DFT results

[PBEsol] Ga4Al2P5As in Pmm2, at 2 GPa: longest distance from Ga to its first shell of neighbours = 2.406 Å, change in volume = -2.262 %
[PBEsol] monoclinic InGaAl2N4 in Cm, monoclinic, uniaxial [010] strain of -1.2%: longest distance from Ga to its first shell of neighbours = 1.991 Å, mean transverse strain = 0.310 %
[PBE+D3(BJ)] monoclinic Ga3TeSe2 in Cm, monoclinic, ε_biax = -2.4% in the (001) plane: longest distance from Ga to its first shell of neighbours = 2.668 Å, strain normal to the (001) plane = 0.912 %
[PBEsol] monoclinic LiCo2GaO4 in C2/m, monoclinic, 16 GPa: longest distance from Ga to its first shell of neighbours = 2.000 Å, change in volume = -14.78 %
[r²SCAN] monoclinic Ga3AlP4 in Cm, monoclinic, ε_biax = -2% in the (010) plane: longest distance from Ga to its first shell of neighbours = 2.352 Å, strain normal to the (010) plane = 1.181 %
[PBEsol] In2GaSb3 in Imm2, +3.6% uniaxial strain along [100]: longest distance from Ga to its first shell of neighbours = 2.724 Å, mean transverse strain = -1.014 %
[PBEsol] InGaAlP3 in Imm2, +3% biaxial strain in the (001) plane: longest distance from Ga to its first shell of neighbours = 2.411 Å, strain normal to the (001) plane = -3.170 %
[PBEsol] orthorhombic In2Ga3P2As3 in Imm2, orthorhombic, 1 GPa: longest distance from Ga to its first shell of neighbours = 2.452 Å, change in volume = -1.400 %
[PBE+D3(BJ)] monoclinic SbGaSe2Te in Cm, monoclinic, +3.6% [001] uniaxial strain, lateral dimensions fixed (remark: doubtful): longest distance from Ga to its first shell of neighbours = 2.872 Å
[PBE] PtRu2GaAl2 in Cmmm, at 10 GPa: longest distance from Ga to its first shell of neighbours = 2.590 Å, change in volume = -4.381 %
[PBEsol] monoclinic In2AlGaO6 in Cm, monoclinic, ε_biax = +4.5% in the (100) plane: longest distance from Ga to its first shell of neighbours = 1.922 Å
[PBEsol] Ga3AlN2As2 in Cmm2: longest distance from Ga to its first shell of neighbours = 2.069 Å
[PBE] orthorhombic InGaTe2 in I222, orthorhombic, ε_biax = -2% in the (010) plane: longest distance from Ga to its first shell of neighbours = 3.578 Å, strain normal to the (010) plane = 1.675 %
[r²SCAN] monoclinic GaAl7P8 in Pm, monoclinic, uniaxial [010] strain of +2%: longest distance from Ga to its first shell of neighbours = 2.385 Å, mean transverse strain = -0.489 %
[r²SCAN] monoclinic Pd7Ga3 in C2/m, monoclinic, ε_biax = -3% in the (001) plane: longest distance from Ga to its first shell of neighbours = 3.115 Å, strain normal to the (001) plane = 4.256 %
[PBEsol] orthorhombic GaAl7N8 in Pmm2, orthorhombic: longest distance from Ga to its first shell of neighbours = 1.947 Å
[PBEsol] orthorhombic Sc2GaN3 in Immm, orthorhombic, uniaxial [100] strain of +3.6%: longest distance from Ga to its first shell of neighbours = 2.206 Å, mean transverse strain = -0.730 %
[PBE] monoclinic Ga3AlO6 in Cm, monoclinic, uniaxial [001] strain of -0.75%: longest distance from Ga to its first shell of neighbours = 2.116 Å, mean transverse strain = 0.228 %
[PBEsol] tetragonal Ba2GaTaO6 in P4/mmm, tetragonal, ε_biax = +1.2% in the (100) plane (remark: doubtful): longest distance from Ga to its first shell of neighbours = 2.157 Å
[PBE+D3(BJ)] monoclinic In2GaTe2S2 in Pm, monoclinic, uniaxial [100] strain of +1%: longest distance from Ga to its first shell of neighbours = 3.118 Å, mean transverse strain = -0.272 %
[r²SCAN] In2Ga3AlAs6 in P1, -2.4% biaxial strain in the (001) plane: longest distance from Ga to its first shell of neighbours = 2.473 Å, strain normal to the (001) plane = 1.085 %
[PBE] Mg2ScGa3O8 in Cm, -1.5% biaxial strain in the (001) plane: longest distance from Ga to its first shell of neighbours = 2.103 Å, strain normal to the (001) plane = 1.673 %
[r²SCAN] InGaSTe in Fmmm: longest distance from Ga to its first shell of neighbours = 4.004 Å
[PBE] InGaN2 in Pmn21, -1% biaxial strain in the (001) plane: longest distance from Ga to its first shell of neighbours = 2.013 Å, strain normal to the (001) plane = 0.627 %
[PBE] orthorhombic gallium in Cmce, orthorhombic, 2 GPa: longest distance from Ga to its first shell of neighbours = 2.783 Å, change in volume = -3.724 %
[PBEsol] monoclinic Ga3AlAs4 in Cm, monoclinic, ε_biax = -1% in the (001) plane: longest distance from Ga to its first shell of neighbours = 2.449 Å, strain normal to the (001) plane = 0.759 %
[PBE] monoclinic ScGa2AlO6 in Cm, monoclinic, ε_biax = -1.5% in the (100) plane: longest distance from Ga to its first shell of neighbours = 2.001 Å, strain normal to the (100) plane = 1.558 %
[PBE] monoclinic Ga3PAs2 in Cm, monoclinic, uniaxial [001] strain of +1.2%: longest distance from Ga to its first shell of neighbours = 2.505 Å, mean transverse strain = -0.303 %
[PBEsol] orthorhombic CuGaAl in Fmmm, orthorhombic, ε_biax = +1.5% in the (001) plane: longest distance from Ga to its first shell of neighbours = 3.223 Å, strain normal to the (001) plane = -1.071 %
[r2SCAN+D3(BJ)] monoclinic In3GaTeSe3 in Pm, monoclinic, ε_biax = -2.25% in the (001) plane: longest distance from Ga to its first shell of neighbours = 2.628 Å, strain normal to the (001) plane = 1.620 %
[LDA] monoclinic Mg2Sc2AlGaO8 in Pm, monoclinic, uniaxial [100] strain of +0.8%: longest distance from Ga to its first shell of neighbours = 1.928 Å, mean transverse strain = -0.269 %
[PBEsol] monoclinic InGa2Al3P6 in Pm, monoclinic, ε_biax = +0.5% in the (010) plane: longest distance from Ga to its first shell of neighbours = 2.385 Å, strain normal to the (010) plane = -0.303 %